DFT results

Crystal & Symmetry & Method & Result \\
\hline
Cd1 Mg2 Se5 Zn2 & Imm2, #44 & G0W0 with spin-orbit coupling & calculated Eg 2.83 eV \\
MgCr2O4 & Fd-3m & Boltzmann equation in r²SCAN+U & wave-like tunneling fraction of the lattice thermal conductivity at room temperature from the Boltzmann transport equation with r2SCAN+U 1.27 %; r2SCAN+U average phonon linewidth-to-frequency ratio at room temperature 0.4 % \\
Ba1 I4 Li2 & Cccm, #66 & r²SCAN, harmonic & lowest zone-centre optical mode frequency calculated with r2SCAN (negative if imaginary) 25 cm^-1; maximum Γ-point phonon frequency ω_max (r²SCAN, no non-analytic term correction) 330 cm^-1; lowest cell-doubling phonon frequency (r2SCAN, negative if imaginary) 16 cm^-1; r2SCAN most negative phonon frequency (0 if no imaginary modes) 0 cm^-1; phonon cutoff frequency from r2SCAN 339 cm^-1; phonon DOS centroid (r2SCAN) 119 cm^-1 \\
Cl4 I1 Tl1 & I4/mcm, #140 & hybrid DFT (HSE06) & calculated Eg 2.57 eV \\